Calculated properties

PbCl2-type tin dichloride, Au on the Sn site, sublattice concentration 1/8 by PBEsol (remark: doubtful: it includes the strain energy of another functional's geometry) -> substitution energy 3.22 eV
ordered Hf0.5Ti0.5Ni(100) (space group #11), 4.7 Å slab by r²SCAN+rVV10 -> surface energy 2.06 J/m2
SrPdMnGe2 (space group #119) by HSE06 -> density of states within about 0.2 eV of the Fermi level 0.332 states/eV per atom, spin polarisation near the Fermi level 22.59 %, largest spin moment on one atom 4.053 μB
α-cristobalite SiO2 (space group P41212), (101) surface, 4.1 Å film by HISS -> ionization potential 10.31 eV [experiment: SiO2 (amorphous): ionisation energy 9.4 eV]
K4Ta3BiO12 (space group #229) by r2SCAN -> volume 13.1 Å³/atom
AuSnAs (space group #1), neutral missing Sn atom, relative to the pure elements, supercell of 36 atoms by HSE06 (remark: doubtful: it includes the strain energy of another functional's geometry) -> formation energy 2.16 eV
Mg2TaN3 (space group #15) by r²SCAN+SOC -> calculated band gap 2.03 eV
Pd8AgGa2 (space group C2/m), (110) surface, 3.8 Å film by LDA (remark: doubtful: it includes the strain energy of another functional's geometry) -> surface energy 2.04 J/m2
SrBi2Al2O7 (space group #155), neutral missing Bi atom, relative to the pure elements, supercell of 48 atoms by HSE06 -> formation energy 7.27 eV
K2VBr6(001) (space group #12), 5.9 Å slab by PBEsol+DMFT -> largest lasting moment of a d shell in the paramagnet 1.130 μB, largest instantaneous moment of a d shell 1.743 μB
Ti5Ru4Al (space group P4/mmm) by PBEsol -> density of states within about 0.2 eV of the Fermi level 0.496 states/eV per atom
Sc5Pt4Zn (space group #123) by PBEsol -> lowest optical phonon at the zone centre (negative if imaginary) 48.62 cm⁻¹
atokite (Pd3Sn) by LDA (VWN) -> calculated gap between filled and empty levels 0.000 eV
Zr4PtCu(110) (space group #123), 9.3 Å slab by PBEsol -> work function 3.83 eV
reidite (zirconium(IV) silicate) (space group #88), Se on the Si site, sublattice concentration 1/4 by DD-r²SCANH -> calculated widest gap near the Fermi level 5.168 eV, calculated gap between filled and empty levels 5.168 eV [experiment: undoped ZrSiO4 (phase not stated): band gap 6.5 eV (approximate)]
Au4Ag3Sn2(100) (space group #12), 8.7 Å slab by LDA (remark: doubtful: the cells may differ in a second way, such as a distortion that only some of them made, so their differences needn't come from the stated change) -> work function 4.50 eV